At the r²SCAN+rVV10 level, O_N in free-standing monolayer h-BN (remark: not checked against measurements) shows a formation energy when neutral (from O2 gas and N2 gas) of 1.39 eV.
According to r2SCAN meta-GGA, Na in an interstitial position (Na_i) in zinc-blende boron phosphide has a net atomic charge of Na from Bader analysis, defect charge state +1 of 0.75 e.